Calculated properties

Bi2BrErO4 (P4/mmm, No. 123) / r²SCAN (remark: 4f levels left out) / energy above hull: 0.0 meV/atom / density: 8.80 g/cm³ / formation energy with spin-orbit coupling: -2.107 eV/atom